Calculated properties

1. OH-terminated α-cristobalite SiO₂(101) with 4.9 OH nm⁻² as single silanols, reaction O-H* + AlMe2(OiPr) → O-AlMe2* + iPrOH (first ligand exchange), A_cell = 1.63 nm²: transition-state theory on RPBE//r2SCAN+rVV10 (remark: r2SCAN+rVV10 missed its lab check on barriers; the products lie above the transition state) decadic logarithm of the unimolecular rate constant (s⁻¹) for reaction of the adsorbed complex at 100 °C 10.7, decadic logarithm of the unimolecular rate constant (s⁻¹) for reaction of the adsorbed complex at 200 °C 11.1, decadic logarithm of the unimolecular rate constant (s⁻¹) for reaction of the adsorbed complex at 300 °C 11.3, decadic logarithm of the unimolecular rate constant (s⁻¹) for reaction of the adsorbed complex at 400 °C 11.5
2. low-density amorphous InGaZnO₄ (5.53 g/cm³), Ga atom (neighbours O at 1.89, 1.90, 1.92, 1.95 and 1.95 Å; nearest metal Zn at 2.72 Å), defect-free, melt-quenched sample 7: r2SCAN ΔSCF (remark: not checked against measurements; a learned potential made the glass) Ga 2p core-level binding energy shift relative to the Ga average in the defect-free film -0.13 eV